Calculated properties

Q: What does r2SCAN give for an O atom (bonded to 3 In and 1 Ga; 3.46 Å from the defect) at interstitial H (charge -1; as a hydroxyl; nearest metals Ga at 2.5 Å, Ga at 2.6 Å, In at 2.7 Å, In at 2.7 Å and In at 2.8 Å) in non-crystalline In–Ga–Zn oxide with [In]:[Ga]:[Zn] = 2:1:1 (remark: such values missed their lab check; a learned potential made the glass; metals trap two of the electrons, and in HSE06 such forms are almost never as stable as charge +1; includes a lasting rearrangement of the glass)?
A: The ¹⁷O QCC (C_Q) is 2.99 MHz and the quadrupole asymmetry parameter η is 0.30.

Task: estimate the LAK on r2SCAN geometries result for an O atom (bonded to 2 In, 1 Ga and 1 Zn; 2.77 Å from the defect) at an O vacancy (charge +2; the missing O was bonded to 1 In, 1 Ga and 2 Zn; nearest metals Zn at 2.0 Å, Ga at 2.1 Å, Zn at 2.1 Å, In at 2.9 Å and Zn at 3.1 Å) in low-density a-InGaZnO4 model with ρ = 4.75 g·cm⁻³ (remark: such values missed their lab check; a learned potential made the glass).
Answer: ¹⁷O QCC (C_Q) 2.34 MHz

Task: estimate the r2SCAN with semicore states result for an O atom (bonded to 1 Ga and 3 Zn at 1.89 to 2.06 Å) in non-crystalline Ga-Zn oxide of metal composition Ga:Zn = 1:1 (quenched sample no. 1, free of defects) (remark: such values missed their lab check; a learned potential made the glass).
Answer: ¹⁷O QCC (C_Q) 1.67 MHz

Q: What does HSE06 on r2SCAN geometries give for an O atom (bonded to 1 In, 1 Ga and 1 Zn at 1.83 to 2.18 Å) in non-crystalline In–Ga–Zn oxide with [In]:[Ga]:[Zn] = 1:1:4 (quenched sample no. 2, free of defects) (remark: such values missed their lab check; a learned potential made the glass)?
A: The ¹⁷O QCC (C_Q) is 5.42 MHz.

Q: What does HSE06 on r2SCAN geometries give for an O atom (bonded to 2 Ga and 1 Zn; 2.76 Å from the defect) at interstitial H (charge -1; as H on metal; nearest metals Zn at 1.7 Å, Zn at 1.7 Å, Zn at 2.6 Å, Ga at 2.6 Å and Zn at 3.4 Å) in non-crystalline Ga-Zn oxide of metal composition Ga:Zn = 1:2 (remark: such values missed their lab check; a learned potential made the glass; usually not the lowest form at this charge)?
A: The ¹⁷O QCC (C_Q) is 5.96 MHz.

Q: What does HSE06 on r2SCAN geometries give for an O atom (bonded to 1 In and 3 Zn; 2.96 Å from the defect) at an O vacancy holding one H (charge +1; as H on metal; the missing O was bonded to 4 In; nearest metals In at 1.9 Å, In at 2.3 Å, In at 2.3 Å, In at 2.4 Å and In at 3.8 Å) in amorphous In-Ga-Zn oxide (In:Ga:Zn = 5:1:6) (remark: such values missed their lab check; a learned potential made the glass)?
A: The ¹⁷O QCC (C_Q) is -2.66 MHz.

Task: estimate the LAK on r2SCAN geometries result for an O atom (bonded to 1 In and 3 Zn; 3.33 Å from the defect) at an O vacancy holding one H (charge -1; as H on metal; the missing O was bonded to 1 In and 3 Zn; nearest metals Zn at 1.5 Å, Zn at 2.0 Å, Zn at 2.1 Å, In at 2.1 Å and In at 3.5 Å) in non-crystalline In-Zn oxide of metal composition In:Zn = 1:3 (remark: such values missed their lab check; a learned potential made the glass; it may ionize in a larger cell; metals trap two of the electrons, and in HSE06 such forms are almost never as stable as charge +1; the sign means little, as η is near 1).
Answer: ¹⁷O QCC (C_Q) 2.71 MHz

Task: estimate the r2SCAN result for an O atom (neighbours Ga at 1.81 Å (which has 4 O), In at 2.08 Å (6 O), In at 2.24 Å (5 O); 3.18 Å from the defect) at interstitial H (charge -1; as H on metal; nearest metals In at 1.7 Å, In at 3.1 Å, In at 3.3 Å, Ga at 3.6 Å and Zn at 3.7 Å) in non-crystalline In–Ga–Zn oxide with [In]:[Ga]:[Zn] = 3:1:2 (remark: such values missed their lab check; a learned potential made the glass; usually not the lowest form at this charge).
Answer: ¹⁷O QCC (C_Q) 3.47 MHz and quadrupole asymmetry parameter η 0.48

Task: estimate the LAK on r2SCAN geometries result for an O atom (bonded to 2 In and 2 Ga; 2.88 Å from the defect) at an O vacancy (charge 0; the missing O was bonded to 3 In; nearest metals In at 1.7 Å, In at 1.9 Å, In at 2.6 Å, Ga at 3.4 Å and Ga at 3.5 Å) in non-crystalline In-Ga oxide of metal composition In:Ga = 1:1 (remark: such values missed their lab check; a learned potential made the glass).
Answer: ¹⁷O QCC (C_Q) 3.02 MHz

Task: estimate the r2SCAN result for an O atom (bonded to 1 In, 1 Ga and 2 Zn at 1.82 to 2.32 Å) in non-crystalline In–Ga–Zn oxide with [In]:[Ga]:[Zn] = 1:3:2 (quenched sample no. 4, free of defects) (remark: such values missed their lab check; a learned potential made the glass; the sign means little, as η is near 1).
Answer: ¹⁷O QCC (C_Q) 3.09 MHz and quadrupole asymmetry parameter η 0.93

Q: What does r2SCAN give for an O atom (bonded to 1 Ga and 3 Zn; 3.74 Å from the defect) at interstitial H (charge +1; as a hydroxyl; nearest metals Ga at 2.3 Å, Zn at 2.5 Å, In at 2.6 Å, In at 2.9 Å and Ga at 2.9 Å) in non-crystalline In–Ga–Zn oxide with [In]:[Ga]:[Zn] = 1:3:6 (remark: such values missed their lab check; a learned potential made the glass; the sign means little, as η is near 1)?
A: The ¹⁷O QCC (C_Q) is 1.96 MHz and the quadrupole asymmetry parameter η is 0.92.

Q: What does HSE06 on r2SCAN geometries give for an O atom (bonded to 2 In and 2 Zn at 1.93 to 2.20 Å) in amorphous In-Zn oxide (In:Zn = 1:5) (defect-free, quenched sample 2) (remark: such values missed their lab check; a learned potential made the glass; the sign means little, as η is near 1)?
A: The ¹⁷O QCC (C_Q) is 2.78 MHz.

Task: estimate the r2SCAN result for an O atom (bonded to 2 Ga and 1 Zn at 1.81 to 1.98 Å) in non-crystalline In–Ga–Zn oxide with [In]:[Ga]:[Zn] = 1:2:1 (quenched sample no. 4, free of defects) (remark: such values missed their lab check; a learned potential made the glass).
Answer: ¹⁷O QCC (C_Q) 5.15 MHz and quadrupole asymmetry parameter η 0.38

Q: What does LAK on r2SCAN geometries give for an O atom (bonded to 4 Zn; 3.35 Å from the defect) at an O vacancy holding one H (charge +1; as H on metal; the missing O was bonded to 3 In and 1 Zn; nearest metals Zn at 1.9 Å, In at 2.2 Å, In at 2.6 Å, In at 2.7 Å and Zn at 2.7 Å) in amorphous In-Zn oxide (In:Zn = 1:1) (remark: such values missed their lab check; a learned potential made the glass; the sign means little, as η is near 1)?
A: The ¹⁷O QCC (C_Q) is 2.19 MHz.

Q: What does LAK on r2SCAN geometries give for an O atom (bonded to 4 In; 2.70 Å from the defect) at an O vacancy (charge +2; the missing O was bonded to 3 In; nearest metals In at 2.3 Å, In at 2.5 Å, In at 2.6 Å, In at 2.6 Å and Ga at 3.5 Å) in non-crystalline In-Ga oxide of metal composition In:Ga = 3:1 (remark: such values missed their lab check; a learned potential made the glass)?
A: The ¹⁷O QCC (C_Q) is 3.99 MHz.

Q: What does LAK on r2SCAN geometries give for an O atom (bonded to 1 In and 2 Ga; 3.62 Å from the defect) at interstitial H (charge +1; as a hydroxyl; nearest metals Ga at 2.5 Å, Ga at 2.5 Å, Ga at 2.7 Å, Ga at 3.3 Å and Ga at 3.5 Å) in amorphous In-Ga oxide (In:Ga = 1:2) (remark: such values missed their lab check; a learned potential made the glass)?
A: The ¹⁷O QCC (C_Q) is 4.95 MHz.

Q: What does LAK on r2SCAN geometries give for an O atom (bonded to 1 In, 1 Ga and 1 Zn; 2.92 Å from the defect) at an O vacancy (charge 0; the missing O was bonded to 2 In, 1 Ga and 1 Zn; nearest metals In at 1.9 Å, In at 2.2 Å, Ga at 2.4 Å, Zn at 3.0 Å and Zn at 3.4 Å) in non-crystalline In–Ga–Zn oxide with [In]:[Ga]:[Zn] = 2:1:3 (remark: such values missed their lab check; a learned potential made the glass; includes a lasting rearrangement of the glass)?
A: The ¹⁷O QCC (C_Q) is 4.39 MHz.

Q: What does LAK on r2SCAN geometries give for an O atom (bonded to 1 In and 3 Zn; 3.11 Å from the defect) at interstitial H (charge +1; as a hydroxyl; nearest metals Zn at 2.3 Å, In at 2.5 Å, Zn at 2.6 Å, In at 2.7 Å and Zn at 3.2 Å) in non-crystalline In–Ga–Zn oxide with [In]:[Ga]:[Zn] = 1:1:2 (remark: such values missed their lab check; a learned potential made the glass)?
A: The ¹⁷O QCC (C_Q) is -1.38 MHz.